[LAK on r²SCAN geometries] a-InGaZnO (In:Ga:Zn = 10:1:1), O atom (bonded to 3 In; to 4 In without the defect; 3.26 Å from the defect) at interstitial H (charge -1; as a hydroxyl; nearest metals In at 2.5 Å, In at 2.8 Å, In at 2.8 Å, Ga at 2.8 Å and Zn at 2.9 Å) (remark: such values missed their lab check; a learned potential made the glass; it may ionize in a larger cell; metals trap two of the electrons, and in HSE06 such forms are almost never as stable as charge +1; includes a lasting rearrangement of the glass): ¹⁷O quadrupolar coupling constant C_Q = 2.08 MHz
[LC-ωPBE-D3(BJ)/SMD//B3LYP-D4] aqueous WO2(OH)-OWO2OH + H2O2 reaction (W–O cleaved, etchant O–O bond preserved, WO3 cluster model), 3 additional explicit water molecules, 1 M etchant, pathway in which the metal first binds the incoming group (remark: this method missed its lab check; includes the metal's uptake of water; the metal may hold too few waters; forms with a further bridge, which can be much lower, were left out): G(reactant complex) − G(separated reactants) at 25 °C = -31.5 kJ mol⁻¹, first transition-state free energy referenced to the reactants at infinite separation (tungsten–oxygen bond formation, 25 °C) = -3.5 kJ mol⁻¹, relative free energy ΔG of IM1 at 25 °C (bond still intact, new ligand other than water at the metal centre, separated reactants taken as zero) = -22.5 kJ mol⁻¹, free energy of the hydrogen-transfer transition state TS2 with respect to the isolated reactants at 25 °C = 16.0 kJ mol⁻¹, second-intermediate free energy referenced to the free reactants (bond not yet broken, entering group other than water bonded to the metal, 25 °C) = 8.2 kJ mol⁻¹, Gibbs free energy of TS3 (W-O bond cleavage) relative to the separated reactants at 25 °C = 31.7 kJ mol⁻¹
[transition-state theory on r²SCAN+rVV10 (no better than guessing on published processes)] bare Ru(0001) versus amorphous Si3N4 with 4.3 F and 4.3 NH per nm², initial uptake of tricarbonyl(trimethylenemethane)ruthenium after the inhibitor (dimethylamino)trimethylsilane (100 Pa; a layer with a one-molecule gap in each cell wherever it stays), precursor supplied at 10 Pa (remark: this method missed its lab check on sticking probabilities; first steps on ideal surfaces, not a film's selectivity; one patch of a glass that a learned potential made; the slab has a lower form; this approach missed its lab check on selectivity; uptake on Ru(0001) may be too high; uptake on fluorinated Si3N4 may be too low): log10 of the uptake rate on Ru(0001) over that on fluorinated Si3N4 (150 °C) = 15.0
[optB88-vdW//rev-vdW-DF2] the reaction SiClCH2CHCH2* → CH2CHCH2* + SiCl* on Co/Si-terminated CoSi(100) (remark: the same calculation in rev-vdW-DF2 missed its lab check): energy barrier for the surface reaction from the adsorbed initial state = 0.98 eV